Simulation summary

We ran DFT-HSE06 on tetragonal Cs$_2$TaSBr$_5$ (space group I4mm) and found that its calculated band gap is 3.0 eV.

When tetragonal Ni$_2$CuIn (space group P4/mmm) is calculated with SCAN+rVV10, the density of states within about 0.2 eV of the Fermi level is 0.337 states/eV per atom.

When tetragonal In$_2$AlSb$_3$ (space group I4/mmm) is calculated with DFT-HSE06, the calculated band gap is 0.0 eV.

We ran BLYP on trigonal YGeTaO$_6$ (space group P$\bar{3}$1m) and found that its mean electron mass is 1.99 m_e.